Within PBE, magnesium zinc oxide (MgZn2O3) [Imm2, #44] (at 10 gigapascals) (remark: doubtful) is found to have a m_h* (harmonic average over directions) of 0.710 m₀.
yttrium scandium gallium nitride (Y2Sc2GaN5) [R3m, #160] (under biaxial strain of -3% in the (0001) plane) was studied in MS2, where its CBM effective mass equals 0.28 m₀.
lanthanum scandium aluminum oxide (LaScAl2O6) [Fm-3m, #225] was studied in PBE, where its calculated minimum direct band gap equals 1.808 eV.
AlGaIn2SbAs3 [Pmm2, #25] (-1% [010] uniaxial strain) was studied in PET-OMAD-S (machine-learned potential), where its E_strain equals 0.601 meV/atom and its axial stress under uniaxial loading (tensile positive) equals -0.710 GPa.
Within PET-OMat-S (machine-learned potential), copper chromium telluride (CuCrTe2) [P-3m1, #164] is found to have a lowest zone-center optical phonon frequency (negative if imaginary) of 57.99 1/cm.
magnesium palladium arsenide (Mg3Pd3As4) [P-43m, #215] was studied in PBE, where its volume per atom equals 22.1 Å³/atom.
Within PBE+U, Co2CaGe2O8 [Cc, #9] is found to have a calculated E_g sampled on the k-grid (possibly larger than the full-zone gap, set to 0 when less than 0.1 eV) of 1.57 eV.
Within LDA, zirconium nickel silicide (ZrNiSi2) [Pmn2_1, #31] ((001) biaxial strain, ε_∥ = +1%, ε_⊥ = 0) is found to have a DOS within ~0.2 eV of E_F of 0.285 states/eV per atom.
Within PBEsol, Al2PAs [R3m, #160] ((0001) biaxial strain, ε_∥ = +3%, ε_⊥ = 0) is found to have a lowest zone-center optical phonon frequency (negative if imaginary) of 90.52 1/cm and a one-third of the trace of the high-frequency dielectric tensor of 9.181.
Within spline MEAM (force field), Si-XII (under biaxial strain of +1% in the (0001) plane) (remark: doubtful: this method may have relaxed the cell to another structure than the given one) is found to have a lowest zone-center optical phonon frequency (negative if imaginary) of 97.18 1/cm.
Within MACE-MPA-0 (machine-learned potential), zirconium tungsten sulfide (ZrWS2) [Pmm2, #25] is found to have an E_f of -0.79 eV/atom.
Ta2AsP [Imm2, #44] (under biaxial strain of -2% in the (001) plane) was studied in r2SCAN, where its lattice parameter a equals 3.298 Å, its length of lattice vector b equals 3.334 Å, its unit-cell edge length c equals 11.81 Å, its volumetric mass density equals 11.97 g/cm^3, its nearest-neighbor distance averaged over all atoms equals 2.532 Å and its minimum first-shell distance around As equals 2.575 Å.
NbSi6C7 [R3m] was studied in GFN1-xTB (tight binding), where its DOS within ~0.4 eV of E_F equals 0.233 states/eV per atom.
praseodymium copper oxide (Pr2CuO4) [I4/mmm, #139] was studied in revTPSS, where its DOS within ~0.2 eV of E_F equals 1.001 states/eV per atom, its spin polarisation of the electronic states near the Fermi level equals 92.56 % and its maximum local spin moment equals 1.703 μ_B. In experiments on Pr2CuO4 (I4/mmm), the ordered moment is 0.4 μB (for Cu, neutron scattering).
Zr3Ge3N8 [C2, #5] (under biaxial strain of +1% in the (100) plane) was studied in r2SCAN, where its volume per atom equals 12.9 Å³/atom.
Within AM05, Ni3InBi [P-6m2] (remark: doubtful: it includes the strain energy of another functional's geometry) is found to have an E_f of 0.07 eV/atom.
Within PBEsol, CdPbSSe [R3m] (+1.5% biaxial strain in the (11-20) plane) is found to have a m_h* (harmonic average over directions) of 0.396 m₀, an E_strain of 2.915 meV/atom and a mean in-plane normal stress in the tension-positive convention of 1.383 GPa.
FeCoPd [P3m1] was studied in MACE-MPA-0 (machine-learned potential), where its elastic stiffness constant C44 equals 62.88 GPa, its isotropic Poisson ratio (VRH) equals 0.321, its longitudinal acoustic velocity (polycrystalline average) equals 5.052 km/s, its transverse elastic wave velocity in the polycrystal equals 2.592 km/s and its Debye temperature derived from elastic moduli equals 366.8 K.
A 2D form of tungsten sulfide (WS2) was studied in HSE06, where its calculated minimum direct band gap equals 2.521 eV.
zinc arsenide (Zn3As2) [Pn-3m, #224] (at the lattice parameters of Zn3P2) was studied in PBEsol, where its DOS within ~0.2 eV of E_F equals 0.139 states/eV per atom.
iron nickel oxide (FeNi5O6) [C2/m, #12] (under biaxial strain of -1% in the (001) plane) was studied in SevenNet-0 (machine-learned potential) (remark: not the ground state), where its volume per atom equals 9.5 Å³/atom.
Within r2SCAN, gallium aluminum phosphide (GaAlP2) [P3m1, #156] (+1.6% [0001] uniaxial strain) is found to have a lowest zone-center optical phonon frequency (negative if imaginary) of 100.9 1/cm.
SrZr3O6 [R32] (at 5 GPa) was studied in PBEsol, where its dilatation ΔV/V equals -3.054 %.
scheelite WSrO4 (at 4 gigapascals) was studied in PBEsol, where its calculated electronic band gap equals 4.33 eV.